First-principles data

Within r²SCAN+rVV10, Sn(NMe2)4 adsorbed on bare TiN(111), ending in Ti (coverage 1.08 per nm², reacted: split into SnC6H16N3 (on Ti), C2H6N (on Ti) and 2 × H (on Ti), 1 Sn-N and 2 C-H bonds opened) (remark: the slab's magnetism is unchecked; the slab's magnetism is probably much exaggerated) is found to have a shortest bond length between an Sn atom of the adsorbate and an Ti atom of the surface of 2.61 Å, a shortest bond length between an C atom of the adsorbate and an Ti atom of the surface of 2.31 Å, a shortest bond length between an N atom of the adsorbate and an Ti atom of the surface of 2.14 Å and a shortest bond length between an H atom of the adsorbate and an Ti atom of the surface of 1.93 Å.